Computed values

formula & space group & case & functional & result \\
\hline
monoclinic Zr2TiTaSi8 & P2, #3 & strained +1.12% in shear between [100] and [010] & PBEsol & mean distance to the nearest neighbour 2.563 Å; shortest distance from Zr to its first shell of neighbours 2.640 Å; longest distance from Zr to its first shell of neighbours 2.894 Å \\
orthorhombic Cr2AsBr2I & Pmm2, #25 & constrained to the Cr2PBr2I lattice & rev-vdW-DF2 & mean distance to the nearest neighbour 2.523 Å; mean distance from the As site to its 2 nearest neighbours 2.455 Å \\
monoclinic YScSi2O7 & C2, #5 & +1.6% (100) biaxial strain, out-of-plane dimension fixed & PBEsol & mean distance to the nearest neighbour 1.749 Å; shortest distance from Si to its first shell of neighbours 1.652 Å; longest distance from Si to its first shell of neighbours 1.659 Å \\
monoclinic ordered PtPdGe0.5Si1.5 & Pm, #6 & +1% (001) biaxial strain, out-of-plane dimension fixed & PBE & mean distance to the nearest neighbour 2.458 Å; shortest distance from Si to its first shell of neighbours 2.418 Å; longest distance from Si to its first shell of neighbours 2.950 Å \\
cubic GdPtHgCd & F-43m, #216 & ε = +2.4% along [111], all other strain components zero & PBE & mean distance to the nearest neighbour 3.048 Å; shortest distance from Pt to its first shell of neighbours 3.033 Å; longest distance from Pt to its first shell of neighbours 3.197 Å \\
tetragonal Ag3Al & I4/mmm, #139 & constrained to the Hg3Al lattice & PBEsol & mean distance to the nearest neighbour 2.990 Å; mean distance from the Ag site to its 12 nearest neighbours 3.152 Å \\
trigonal Gd2O2S & P-3m1, #164 & constrained to the Lu2O2S lattice & PBE & mean distance to the nearest neighbour 2.335 Å; mean distance from the Gd site to its 4 nearest neighbours 2.241 Å \\
orthorhombic YRe2SiC & Cmcm, #63 & ε = +1.5% along [001], all other strain components zero & r2SCAN & mean distance to the nearest neighbour 2.213 Å; shortest distance from Si to its first shell of neighbours 2.487 Å; longest distance from Si to its first shell of neighbours 2.505 Å \\